Calculated properties

[DFT-r2SCAN] uncovered alpha-Al2O3(1-102) surface, recoil ejection of O from the surface, O atom 0.92 Å below the topmost atom, with 4 O-Al bonds to the surface, recoil along the outward surface normal, 1.22 nm² cell, 0 K (remark: not checked against measurements): frozen-geometry removal energy E_rem of neutral O = 10.08 eV
[HSE06 on r2SCAN geometries] α-cristobalite SiO2(101) with 4.9 single silanols per nm², then modified (OH replaced by Cl: 1.2 per nm²), recoil ejection of Si from the surface, Si atom 2.77 Å below the topmost atom, with 4 Si-O bonds to the surface, recoil along the outward surface normal, 1.63 nm² cell, 0 K (remark: not checked against measurements): frozen-geometry removal energy E_rem of neutral Si = 21.50 eV
[DFT-r2SCAN] amorphous HfO2 bearing F, in a rearranged configuration, recoil ejection of HfF from the surface, Hf at z_top − 3.49 Å (z_top = highest atom), HfF kicked as one unit along the outward normal with its shared ligands, bonded to the surface via 4 Hf-O, 2 Hf-F and 1 F-Hf, A = 1.19 nm², T = 0 K (remark: not checked against measurements; a learned potential made the glass): energy to remove a neutral HfF fragment to infinity without any relaxation = 21.75 eV
[HSE06 on r2SCAN geometries] H/Si(111) (initially one H atop each surface Si) with 0.9 × 10¹⁴ cm⁻² of the H replaced by I, recoil ejection of SiI from the surface, 1.15 nm² cell, 0 K, initial velocity along the outward normal given to the whole SiI unit, which is anchored by 3 Si-Si bonds and whose Si sits 2.49 Å below the top atom (remark: the same calculation in r2SCAN missed its lab check on differences between elements' cohesive energies): energy to remove a neutral SiI fragment to infinity without any relaxation = 6.45 eV
[RPBE on r2SCAN geometries] bare (110)-oriented InP surface, recoil ejection of In from the surface, 1.47 nm² cell at 0 K, In with 3 In-P bonds to the surface lying 0.64 Å below the highest atom, kick at 25° from the outward normal and a random open azimuth (remark: not checked against measurements): frozen-geometry removal energy E_rem of neutral In = 5.15 eV
[r2SCAN+rVV10 on r2SCAN geometries] initially bare Ge(100), with buckled dimers (p(2×2)), then modified (added HF: 6.3 per nm²), recoil ejection of GeF2 from the surface, kick along the outward normal to the group GeF2 as a whole, which has 2 Ge-Ge bonds to the surface and whose Ge lies 3.38 Å below the highest atom, 1.28 nm² cell at 0 K (remark: the same calculation in r2SCAN missed its lab check on differences between elements' cohesive energies): energy to remove a neutral GeF2 fragment to infinity without any relaxation = 2.99 eV
[RPBE on r2SCAN geometries] initially bare amorphous InGaZnO4, with O replaced by 2 Br at 3.4 per nm², recoil ejection of InBr from the surface, collective outward surface-normal kick of InBr, 3 In-O and 2 In-Br substrate bonds, In 1.86 Å below the highest atom, 1.16 nm² cell, 0 K (remark: not checked against measurements; a learned potential made the glass): energy to remove a neutral InBr fragment to infinity without any relaxation = 4.71 eV
[PBEsol on r2SCAN geometries] (111) surface of aluminum, initially bare, with 1.2 fluorine atoms added per square nanometer, recoil ejection of F from the surface, T = 0 K, cell area A = 0.83 nm², outward recoil ⊥ surface, outermost F bound to 1 surface Al (remark: the same calculation in r2SCAN missed its lab check on differences between elements' cohesive energies): frozen-geometry removal energy E_rem of neutral F = 5.53 eV
[RPBE on r2SCAN geometries] MoS2 monolayer with S partially exchanged for O (2.9 × 10¹⁴ cm⁻²), recoil ejection of MoO2 from the surface, collective kick of the MoO2 unit (shared ligands in) along the surface normal, outward, 4 Mo–S and 4 O–Mo bonds to the surface, Mo at −1.66 Å relative to the highest atom, 1.40 nm² cell, 0 K (remark: not checked against measurements): energy to remove a neutral MoO2 fragment to infinity without any relaxation = 14.63 eV
[r2SCAN+rVV10 on r2SCAN geometries] (111) surface of copper, initially bare, with 1.5 iodine atoms added per square nanometer, recoil ejection of I from the surface, outward normal impulse on an outermost iodine atom bound to the surface via 3 copper neighbors, 0.66 nm² simulation cell at 0 K (remark: the same calculation in r2SCAN missed its lab check on differences between elements' cohesive energies): frozen-geometry removal energy E_rem of neutral I = 3.13 eV
[DFT-r2SCAN] initially bare TiN(100), then modified (N replaced by 3 F: 2.8 per nm²), recoil ejection of TiF4 from the surface, kick along the outward normal to the group TiF4 as a whole with ligands that it shared with its neighbours, which has 1 Ti-N and 4 F-Ti bonds to the surface and whose Ti lies 0.20 Å below the highest atom, 0.71 nm² cell at 0 K (remark: not checked against measurements): energy to remove a neutral TiF4 fragment to infinity without any relaxation = 8.21 eV
[DFT-r2SCAN] rearranged form of fluorinated β-Ga2O3(010), with terminal F and bridging F, recoil ejection of O from the surface, kick along the outward normal to the O atom, which has 4 O-Ga bonds to the surface and lies 3.01 Å below the highest atom, 1.37 nm² cell at 0 K (remark: not checked against measurements): frozen-geometry removal energy E_rem of neutral O = 8.29 eV
[r2SCAN+rVV10 on r2SCAN geometries] bare (100)-oriented TiC surface, recoil ejection of Ti from the surface, Ti atom 0.10 Å below the topmost atom, with 5 Ti-C bonds to the surface, recoil along the outward surface normal, 0.75 nm² cell, 0 K (remark: not checked against measurements; the free atom's calculated spin isn't the real one's): frozen-geometry removal energy E_rem of neutral Ti = 13.73 eV
[DFT-r2SCAN] (110) surface of molybdenum, initially bare, with 7.2 hydrogen atoms added per square nanometer, recoil ejection of H from the surface, outward normal impulse on an outermost hydrogen atom bound to the surface via 3 molybdenum neighbors, 0.84 nm² simulation cell at 0 K (remark: this method missed its lab check on differences between elements' cohesive energies): frozen-geometry removal energy E_rem of neutral H = 3.21 eV
[DFT-r2SCAN] (0001) surface of ruthenium, initially bare, with 1.3 chlorine atoms added per square nanometer, recoil ejection of RuCl from the surface, kick along the outward normal to the group fragment of 1 Ru and 1 Cl as a whole with ligands that it shared with its neighbours, which has 9 Ru-Ru and 2 Cl-Ru bonds to the surface and whose Ru lies 1.95 Å below the highest atom, 0.76 nm² cell at 0 K (remark: this method missed its lab check on differences between elements' cohesive energies): frozen-atom removal energy (to take neutral fragment of 1 Ru and 1 Cl far away with every atom frozen) = 8.63 eV
[DFT-r2SCAN] H-terminated Si0.5Ge0.5(100)-(2×1), one H per dimer atom, with added O at 19.6 nm⁻², recoil ejection of SiO from the surface, kick along the outward normal to the group SiO as a whole with ligands that it shared with its neighbours, which has 2 Si-O, 1 Si-Ge and 1 O-Si bonds to the surface and whose Si lies 4.75 Å below the highest atom, 1.22 nm² cell at 0 K (remark: not checked against measurements): energy to remove a neutral SiO fragment to infinity without any relaxation = 12.12 eV